DFT results

| crystal | space group | theory | result |
|---|---|---|---|
| Hf3MnFe2 | P4/mmm | r²SCAN | 5d-projected local density of states at the Fermi level per eV per hafnium atom 0.57; 3d-projected local density of states at the Fermi level per eV per manganese atom 1.01; 3d-projected local density of states at the Fermi level per eV per iron atom 0.36 |
| HfTi₂Ni₄As₄ | #6 | r²SCAN | 5d-projected local density of states at the Fermi level per eV per hafnium atom 0.24; 3d-projected local density of states at the Fermi level per eV per titanium atom 0.53; 3d-projected local density of states at the Fermi level per eV per nickel atom 0.20; 4s-projected local density of states at the Fermi level per eV per arsenic atom 0.006; 4p-projected local density of states at the Fermi level per eV per arsenic atom 0.066 |
| AgNiAuO₄ | #74 | r2SCAN+U | 4d-projected local density of states at the Fermi level per eV per silver atom 0.30; 3d-projected local density of states at the Fermi level per eV per nickel atom 0.27; 5d-projected local density of states at the Fermi level per eV per gold atom 0.44; 2p-projected local density of states at the Fermi level per eV per oxygen atom 0.39 |
| Ca₂PtGa₁₂ | #123 | r²SCAN | 3d-projected local density of states at the Fermi level per eV per calcium atom 0.25; 5d-projected local density of states at the Fermi level per eV per platinum atom 0.088; 4s-projected local density of states at the Fermi level per eV per gallium atom 0.039; 4p-projected local density of states at the Fermi level per eV per gallium atom 0.22 |